Calculated properties

(Ca, Ta)-codoped t-Hf0.5Zr0.5O2 (P42/nmc) with dopants on 6.25% and 12.5% of cation sites, respectively, stress-free, Hf13Zr13Ta4Ca2O64 SQS supercell, one configuration; r²SCAN (remark: not checked against measurements; the tetragonal cell is distorted, and is tetragonal only on average); average high-frequency dielectric constant ε∞: 4.80
Al(C2H5)3* → Al(C2H5)2* + C2H5* on CH2CHCH2-precovered (3.0 nm⁻²) Al/Rh-terminated RhAl(110), supercell area of 1.01 nm²; rev-vdW-DF2 (remark: this method missed its lab check on clean surfaces' barriers; it may split as it lands; the barrier may be too high, as the path starts above the reactants' lowest state; no saddle was found on the path); ΔE_max of the proposed path vs. adsorbed reactant: 0.39 eV